DFT results

crystal & symmetry & case & theory & remark & result \\
\hline
cubic perovskite potassium nickel trifluoride & - & oxygen dopant on a fluorine site, 4.17% O & vdW-DF-cx & not the ground state; doubtful: the moment doesn't fit the electron count, so bands are partly filled on this k-mesh & net spin magnetic moment per cell 15.94 μB; max. atomic spin moment ms 1.710 μB \\
rhombohedral CrCl3 & R-3 & sheet, 2 layers & LDA & - & average electron effective mass 1.71 m_0 \\
CuZn & - & (110) film, about 8 Å thick, with Ni for the outermost Cu & LDA & - & DOS within ~0.2 eV of EF 0.499 states/eV per atom \\
monoclinic In3Ga3P2Sb4 & P2, no. 3 & neutral phosphorus vacancy defect (site 1 of 2), 24-atom cell & PBE & - & mean outward displacement of first-shell atoms from the defect site 0.204 Å; maximum displacement of a host atom from its unrelaxed position 0.820 Å \\
SnSSe & Cm & sheet, 1 layer & r²SCAN+D3(BJ) & doubtful & VBM depth below vacuum 6.46 eV \\
TiWMo2Al12 & P-1 & - & revTPSS & doubtful: it includes the strain energy of another functional's geometry & formation energy from the elements -0.29 eV per atom \\
Mo2Co2Ni & I4/mmm & (110) surface, 7.4 Å film & LDA & - & magnetic moment per atom 0.43 μ_B/atom \\
(1 0 0)-oriented tetragonal PtNiSi surface & I-4m2, no. 119 & 3.9 Å film & PBE & doubtful: it includes the strain energy of another functional's geometry & surface energy per unit area 1.56 J m-2 \\